Computed values

at 0 K, PBEsol run on orthorhombic W(PO4)N [No. 36] finished: largest clamped Pockels coefficient r = 41.96 pm/V, largest clamped n³r = 835.8 pm/V, largest clamped n³r over the permittivity along the field = 42.65 pm/V
at 0 K, r2SCAN+rVV10 run on In2GaAlSe6 [Pm] finished: largest clamped Pockels coefficient r = 8.24 pm/V, largest clamped n³r = 134.4 pm/V, clamped n³r over the permittivity along the field in the best direction = 17.51 pm/V
at 0 K, r2SCAN run on rhombohedral NaBiTi2O6 (sodium bismuth titanate) [No. 146] finished: largest clamped Pockels coefficient r = 26.04 pm/V, clamped n³r in the best direction = 383.5 pm/V, largest clamped n³r over the permittivity along the field = 12.07 pm/V
at 0 K, r2SCAN run on orthorhombic CdAlSbTe [No. 31] finished: largest clamped Pockels coefficient r = 4.56 pm/V, largest clamped n³r = 121.7 pm/V, clamped n³r over the permittivity along the field in the best direction = 10.67 pm/V
at 0 K, r2SCAN run on orthorhombic TaO(PO4) (tantalum oxyphosphate) [No. 33] finished: largest clamped Pockels coefficient r = 0.74 pm/V, clamped n³r in the best direction = 5.1 pm/V, largest clamped n³r over the permittivity along the field = 0.23 pm/V
at 0 K, r2SCAN run on monoclinic ScAlTa2O8 [No. 8] finished: largest clamped Pockels coefficient r = 2.96 pm/V, clamped n³r in the best direction = 23.3 pm/V, largest clamped n³r over the permittivity along the field = 1.90 pm/V
at 0 K, the Pockels tensor run on rhombohedral barium bismuthate finished: largest clamped Pockels coefficient r = 0.00 pm/V, clamped n³r over the permittivity along the field in the best direction = 0.00 pm/V, largest clamped n³r = 0.00 pm/V
at 0 K, r2SCAN run on wurtz-kesterite Ag2ZnSiS4 finished: largest clamped Pockels coefficient r = 2.83 pm/V, clamped n³r over the permittivity along the field in the best direction = 4.78 pm/V, largest clamped n³r = 41.3 pm/V